DFT results

We ran DFT-r2SCAN on an ordered alloy formed by replacing 1 out of every 16 Ge atoms with O in Ge (Fd3̄m) ((111)[112̄] shear deformation of neutral Imm2-Ge₁₅O, remaining stresses relaxed to zero) (remark: the cell distorts with no load, and only one orientation of that was followed) and found that its strain normal to the plane (at 1.4% shear strain) is 0.0 %, its strain normal to the plane (at 3.5% shear strain) is 0.0 %, its strain normal to the plane (at 7% shear strain) is 0.1 %, its strain normal to the plane (at 10.5% shear strain) is 0.2 %, its strain normal to the plane (at 14% shear strain) is 0.3 % and its strain normal to the plane (at 17.5% shear strain) is 0.4 %.

We ran DFT-r2SCAN on ZrSi₂ (Cmcm) (C49, cell axes c < a < b, shear loading in the (010)[001] system with the other stress components held at zero) and found that its strain normal to the plane (at 17.5% shear strain) is 2.9 %, its strain normal to the plane (at 19.2% shear strain) is 3.6 % and its strain normal to the plane (at 21% shear strain) is 4.2 %.

When RuSi (Pm3̄m) ((111) equi-biaxial tensile straining with free Poisson relaxation perpendicular to the plane) is calculated with DFT-r2SCAN, the strain normal to the plane (at 0.8% biaxial strain) is -0.9 %, the strain normal to the plane (at 2% biaxial strain) is -2.1 % and the strain normal to the plane (at 4% biaxial strain) is -3.6 %.

When LiTaO3 (R3c) (LiNbO3-type structure, in biaxial tension in (0001), equal strains in the plane, free along its normal) is calculated with DFT-r2SCAN (remark: the structure may change to another form before the highest stress; past the first instability in r2SCAN), the strain normal to the plane (at 23% biaxial strain) is -7.6 %, the strain normal to the plane (at 23.5% biaxial strain) is -8.0 % and the strain normal to the plane (at 24% biaxial strain) is -8.7 %.

We ran DFT-r2SCAN on HfSi₂ (Cmcm) (C49, cell axes c < a < b, shear loading in the (100)[001] system with the other stress components held at zero) and found that its strain normal to the plane (at 1.4% shear strain) is 0.0 %, its strain normal to the plane (at 3.5% shear strain) is 0.2 %, its strain normal to the plane (at 7% shear strain) is 0.7 % and its strain normal to the plane (at 10.5% shear strain) is 1.4 %.

We ran DFT-r2SCAN on Al₂MgO₄ (Fd3̄m) (spinel structure, shear on (111) along [112̄], other stresses relaxed) (remark: past the first instability in r2SCAN) and found that its strain normal to the plane (at 52.5% shear strain) is 2.3 %.

We ran DFT-r2SCAN on Si₂N₂O (Cmc2₁) (sinoite structure, axes c < b < a, shear on (001) along [010], other stresses relaxed) and found that its strain normal to the plane (at 1.4% shear strain) is 0.0 %, its strain normal to the plane (at 3.5% shear strain) is 0.1 %, its strain normal to the plane (at 7% shear strain) is 0.3 %, its strain normal to the plane (at 10.5% shear strain) is 0.6 %, its strain normal to the plane (at 14% shear strain) is 1.0 % and its strain normal to the plane (at 17.5% shear strain) is 1.4 %.

We ran DFT-r2SCAN on NbAl3 (I4/mmm) (D022 structure, in shear on (110) along [1-11], other stresses relaxed) and found that its strain normal to the plane (at 21% shear strain) is 0.3 %, its strain normal to the plane (at 23.3% shear strain) is 0.3 %, its strain normal to the plane (at 24.5% shear strain) is 0.2 %, its strain normal to the plane (at 26.2% shear strain) is 0.0 % and its strain normal to the plane (at 28% shear strain) is -0.4 %.